Computed values

With RPA@r2SCAN, we obtain for CsRbF4 (Cmmm) an enthalpy of mixing ΔH_mix from the I4/mmm end members CsF2 and RbF2 of -19.85 meV/atom.